Q: What does r2SCAN+rVV10 give for Ti2InN (0001) (P6_3/mmc) with a RuO2 (100) (P4_2/mnm) overlayer, lattice match 3?
A: The work of separation is 5.71 J/m2, the shortest nearest-neighbor distance across the interface is 1.88 angstrom and the contact potential across the interface is 0.911 eV.

Q: What does HSE06 + SOC give for a Ge1−xSnx (x = 0.125)/Si1−xSnx (x = 0.03125) heterostructure (substrate: Si0.375Ge0.625(001))?
A: The conduction band offset Ec(Si0.96875Sn0.03125) − Ec(Ge0.875Sn0.125) is -0.516 eV, the valence band offset Ev(Ge0.875Sn0.125) − Ev(Si0.96875Sn0.03125) is 0.938 eV and the theoretical energy gap of Si0.96875Sn0.03125 is 0.743 eV.

Task: estimate the HSE06 + SOC result for an InxGa1−xP (x = 0.4375)/ZnS1−xTex (x = 0.5625) heterostructure (substrate: GaAs(110)) (remark: this method failed a lab check: barrier for electrons).
Answer: conduction band offset Ec(ZnS0.4375Te0.5625) − Ec(In0.4375Ga0.5625P) 0.264 eV

Q: What does r2SCAN+rVV10 give for SrAs (10-10) (P-62m) with a SrP (10-10) (P-62m) overlayer?
A: The work of separation is 2.02 J/m2, the shortest nearest-neighbor distance across the interface is 3.04 angstrom and the potential step due to the interface dipole is -0.229 eV.